According to r²SCANh, Ca2RuH6 (Fm-3m) has a theoretical band gap of 3.7 eV. According to HISS, a sheet of PtSn2Nb2S10 (Cm) (2 layers) has a theoretical band gap of 0.5 eV. According to hybrid DFT (HSE06), LiLa2ReO6 (P21/c) has a theoretical band gap of 1.4 eV. At the hybrid DFT (HSE06) level, the (010) surface of Ag2Cu3In (Cm) (6.1 Å film) shows a theoretical band gap of 0.0 eV.